LAK ΔSCF on r2SCAN geometries predicts that a Zn atom (neighbours O at 1.96, 2.00 and 2.06 Å; H at 1.59 Å; nearest metal In at 3.05 Å; 1.59 Å from the defect) at an O vacancy holding two H (charge 0; as two H on metals; the missing O was bonded to 2 In and 2 Zn; nearest metals Zn at 1.8 Å, Zn at 2.0 Å, In at 2.2 Å, Ga at 3.4 Å and Ga at 3.5 Å) in a-InGaZnO4 (cooling rate 270 K/ps) (remark: not checked against measurements; a learned potential made the glass; includes a lasting rearrangement of the glass) has a ΔE_B(Zn 2p) with respect to the pristine-film Zn average of 0.07 eV.